Calculated properties

P on N's site in wurtzite GaN (space group P63mc) (charge 0, C3v symmetry) was studied in PBEsol at r2SCAN's lattice, where its average distance between the defect P atom and 4 neighboring Ga atoms equals 2.203 angstrom.